MgSnO₃ (space group Pnma, No. 62) was studied in HSE06 hybrid DFT, where its computed band gap equals 4.06 eV. When MgSnO3 (phase not stated) is measured, the optical gap is 3.38 eV (film, direct allowed, spray-deposited from 1:1 Mg:Sn solution, annealed at 500 C, Tauc plot).
Ca₂ScAg₃ (space group P4/mmm, No. 123) was studied in HSE12s, where its computed band gap equals 0.00 eV.
Within r2SCAN+D3(BJ), Hf₂TiS₄Se₂ (space group Cm, No. 8) is found to have a hole mass (harmonic mean over directions) of 0.305 m_e.
Pb₃SnSe₃S (space group Cm, No. 8) was studied in DFT (PBEsol), where its energy of formation equals -0.52 eV/atom.
Within DFT-LDA, BaPtInSn₂ (space group Imm2, No. 44) is found to have a density of states within about 0.2 eV of the Fermi level of 0.422 states/eV per atom.
Within HSE06 hybrid DFT, YZnNiGe₂ (space group I4̄m2, No. 119) is found to have a density of states within about 0.2 eV of the Fermi level of 0.174 states/eV per atom.
Within HSE06 hybrid DFT, Ba₂H₂O₂ClBr (space group P3m1, No. 156) is found to have a computed smallest direct gap of 5.848 eV.
Within CHGNet 0.3.0 (machine-learned potential), wurtzite CdTe (space group P63mc) (+1% uniaxial strain along [0001]) is found to have a lowest optical phonon at the zone centre (negative if imaginary) of 15.73 cm⁻¹.
Rb2MnI4 (space group I4/mmm) (-2.25% biaxial strain in the (001) plane) was studied in r2SCAN+rVV10, where its net moment equals 0.00 μB/atom.
BaIr₂B₂ (space group Fddd, No. 70) was studied in DFT-LDA, where its energy of formation equals -0.52 eV/atom.
PbB₂Se₂S₂ (space group C2, No. 5) was studied in r2SCAN meta-GGA, where its density equals 5.127 g/cm³, its mean distance to the nearest neighbour equals 2.139 Å, its lattice constant a equals 8.956 Å, its lattice constant b equals 7.424 Å, its lattice constant c equals 5.331 Å and its β of the conventional cell equals 124.5 °.
Within r2SCAN+rVV10, B2 RhAl (space group Pm-3m) (-1% biaxial strain in the (110) plane) is found to have a volume of 13.0 Å³/atom.